PBEsol predicts that NbV3Ni2 (Fmm2) has an elastic Debye temperature θ$_{D}$ of 439.3 K.

PBEsol predicts that HfSnSi$_{2}$CGe$_{3}$ (Cm, No. 8) has an elastic Debye temperature θ$_{D}$ of 305.2 K.

PBEsol predicts that LiAl$_{2}$NbO$_{6}$ (R3, No. 146) has an elastic Debye temperature θ$_{D}$ of 687.1 K.

r2SCAN predicts that AlB (R-3m) has an elastic Debye temperature θ$_{D}$ of 858.9 K.